Calculated properties

With r2SCAN+rVV10, we obtain for the (101̄0) face of HgSnSe (P3m1, trigonal) (Hg-terminated, with Sn beneath) a work function of 3.81 eV.